First-principles data

hybrid DFT (HSE06) gives tetragonal W₅Fe (P4/mmm) a density of states within about 0.2 eV of the Fermi energy of 0.356 states/eV per atom, a spin polarization around the Fermi energy of -1.98 %, a polycrystalline shear modulus in the Voigt-Reuss-Hill approximation of 140.1 GPa, a Young's modulus (Voigt–Reuss–Hill average) of 361.3 GPa, an elastic constant C11 of 503.0 GPa and an elastic constant C12 of 185.5 GPa.